First-principles data

According to DFT-LDA, tetragonal Ge3Sn (space group P-4m2, #115) has an electronic DOS in a window of about ±0.2 eV centered on the Fermi energy of 0.055 states/eV per atom. At the DFT (PBE) level, tetragonal AgCuZn2 (space group P4/mmm, #123) (ε_[110] = +1.5%, uniaxial) shows an electronic DOS in a window of about ±0.2 eV centered on the Fermi energy of 0.255 states/eV per atom, a Fermi velocity averaged over the Fermi surface of 12.24 10⁵ m/s, a total energy per atom referenced to zero strain of 0.813 meV/atom and a stress along the uniaxial loading direction (positive for tension) of 0.936 GPa. At the DFT (PBEsol) level, orthorhombic HfSi4TiW2 (space group Pmm2, #25) (at a pressure of 10 GPa) shows an electronic DOS in a window of about ±0.2 eV centered on the Fermi energy of 0.388 states/eV per atom. According to optB88-vdW, hexagonal PtSSe (space group P6_3mc, #186) has an electronic DOS in a window of about ±0.2 eV centered on the Fermi energy of 0.660 states/eV per atom.